DFT results

With HSEsol, we obtain for trigonal CsBPO₄F (P3) a computed band gap of 7.95 eV.
With r2SCAN, we obtain for the (100) surface of rutile niobium dioxide a surface energy of 1.18 J/m².
Calculations on monoclinic cobalt gallium tantalum sulfide CoGaTaS₅ (C2/m) with r²SCAN+rVV10 yield an energy of formation of -0.76 eV per atom.
With r2SCAN, we obtain for the (001) surface of orthorhombic SRO a surface energy of 1.35 J/m².
Calculations on ZrMnAu2 (P4/mmm) with r2SCAN yield a largest atomic moment of 4.18 μB, a magnetisation of 0.57 T, a size of the spin polarisation at Fermi level of 23 % and a lead of parallel spins over the best other order of 6 meV per magnetic atom.
Calculations on Ti3FeN (Pm-3m) with PBEsol yield a shear modulus of 104 GPa and a Young's modulus of 262 GPa.
With r2SCAN, we obtain for cubic intermetallic Ho₃Ru₃InGa₈ (Pm3̄m) a shear modulus of 66 GPa and a Young's modulus of 169 GPa.
Calculations on Nb2InSn (P-6m2) with r2SCAN yield an energy of formation of 0.02 eV per atom.
With r2SCAN, we obtain for rhombohedral Cs₃CI₂ (R3̄c) a volume of 50.8 Å³ per atom.
Calculations on Ti4NbAl (Pmma) with r2SCAN yield a shear modulus of 54.1 GPa and a Young's modulus of 142 GPa.
With r2SCAN, we obtain for monoclinic silver zinc oxide Ag₃ZnO₂ (Pc) an energy of formation of -0.58 eV per atom.
With r²SCAN+rVV10, we obtain for Nb2VSe8S (P21/m) a volume of 21.0 Å³ per atom.